Computed values

## ordered Zr0.5Ti0.5Ta5 [C2/m]
HSE12+SOC results
remark: doubtful: it includes the strain energy of another functional's geometry
energy of mixing from TiTa5 and ZrTa5 in the Cmmm structure: 5.978 meV/atom